First-principles data

Crystal & Space group & Functional & Result \\
\hline
monoclinic Y$_3$RhAu & P2$_1$/c, no. 14 & DFT-r2SCAN & Y 4d electron count per atom (filled states) 2.0; barycentre of the filled part of the Y 4d band referenced to the Fermi energy -1.95 eV; Rh 4d electron count per atom (filled states) 8.5; barycentre of the filled part of the Rh 4d band referenced to the Fermi energy -2.63 eV; Au 5d electron count per atom (filled states) 9.5; barycentre of the filled part of the Au 5d band referenced to the Fermi energy -5.18 eV \\
CuZnGaF6 & P-31c & DFT-r2SCAN & Ga 4p electron count per atom (filled states) 0.6; barycentre of the filled part of the Ga 4p band referenced to the Fermi energy -8.54 eV; F 2p electron count per atom (filled states) 5.6; barycentre of the filled part of the F 2p band referenced to the Fermi energy -7.24 eV \\
tetragonal Ni$_5$ZnGa$_4$ & P4/mmm, no. 123 & DFT-r2SCAN & Ga 4p electron count per atom (filled states) 2.5; barycentre of the filled part of the Ga 4p band referenced to the Fermi energy -4.78 eV \\
tetragonal Sr$_2$IrAu$_3$Ge$_4$ & P-4m2, no. 115 & DFT-r2SCAN & Ir 5d electron count per atom (filled states) 8.2; barycentre of the filled part of the Ir 5d band referenced to the Fermi energy -2.62 eV; Au 5d electron count per atom (filled states) 9.6; barycentre of the filled part of the Au 5d band referenced to the Fermi energy -5.41 eV; Ge 4s electron count per atom (filled states) 1.6; barycentre of the filled part of the Ge 4s band referenced to the Fermi energy -8.80 eV \\